Computed values

[HSE06] tetragonal VPdAu (space group I4mm), (100)-oriented surface, 11.0 Å film: density of states within about 0.2 eV of the Fermi level = 0.609 states/eV per atom
[LDA] La2AlSi (space group P21/m), (100) surface, 5.8 Å film: density of states within about 0.2 eV of the Fermi level = 1.330 states/eV per atom